Task: estimate the r2SCAN result for BaLa<sub>2</sub>Ag<sub>2</sub>In<sub>2</sub> in #166.
Answer: mean Bader atomic volume of barium 31.4 Å^3, mean Bader atomic volume of lanthanum 28.0 Å^3, mean Bader atomic volume of silver 31.0 Å^3 and mean Bader atomic volume of indium 34.8 Å^3

Q: What does r2SCAN give for In<sub>2</sub>Ti<sub>6</sub>Si<sub>2</sub>O(PO<sub>4</sub>)<sub>12</sub> in #148?
A: The mean Bader atomic volume of indium is 11.7 Å^3, the mean Bader atomic volume of titanium is 6.8 Å^3, the mean Bader atomic volume of silicon is 2.7 Å^3, the mean Bader atomic volume of phosphorus is 2.8 Å^3 and the mean Bader atomic volume of oxygen is 16.2 Å^3.